Simulation summary

According to PBE, Pt substituting for Co in CoNiSi4 (R-3m) (1 in 4) has a density of states within about 0.4 eV of the Fermi level of 0.194 states/eV per atom.
At the WC level, ZrPtNiSi2 (F222) shows a density of states within about 0.4 eV of the Fermi level of 0.597 states/eV per atom.
According to PW91, nitrogen replacing oxygen (next to 2 Nb) in tetragonal ZrNbO$_4$ (#115) (1 out of 16) (remark: doubtful) has a density of states within about 0.4 eV of the Fermi level of 0.409 states/eV per atom.
At the r2SCAN level, monoclinic Si$_5$C$_3$ (#6) shows a density of states within about 0.4 eV of the Fermi level of 0.119 states/eV per atom.
According to PBE, tetragonal Mo$_2$CuAl$_5$ (#123) has a density of states within about 0.4 eV of the Fermi level of 0.194 states/eV per atom.
According to r2SCAN, a neutral Cd interstitial in CdSn2Te3 (P-3m1) (24-atom cell) has a density of states within about 0.4 eV of the Fermi level of 0.220 states/eV per atom.
According to GFN1-xTB (tight binding), orthorhombic CSi$_7$ (#38) has a density of states within about 0.4 eV of the Fermi level of 0.179 states/eV per atom.
According to r2SCAN, monoclinic ordered Ta$_{0.5}$Nb$_{0.5}$C (#6) (remark: doubtful: the cells may differ in a second way, such as a distortion that only some of them made, so their differences needn't come from the stated change) has a density of states within about 0.4 eV of the Fermi level of 0.436 states/eV per atom.
According to PBEsol, rhombohedral TaW$_6$Mo (#166) has a density of states within about 0.4 eV of the Fermi level of 0.399 states/eV per atom.
According to PBEsol, gallium replacing germanium (site 1 of 4) in monoclinic CoPd$_2$NiGe$_4$ (#6) (doped with 25% gallium) has a density of states within about 0.4 eV of the Fermi level of 0.366 states/eV per atom.
At the PBEsol level, Nb substituting for Ti in TiTaC (Imma) (1 in 8) (remark: doubtful: the average over energy may be far from the value at the Fermi level itself, and can even change the other way) shows a density of states within about 0.4 eV of the Fermi level of 0.588 states/eV per atom.
At the r2SCAN level, a neutral zirconium-site vacancy in hexagonal ordered Hf$_{0.5}$Zr$_{0.5}$N (#187) (periodic cell with 36 atoms) shows a density of states within about 0.4 eV of the Fermi level of 0.243 states/eV per atom.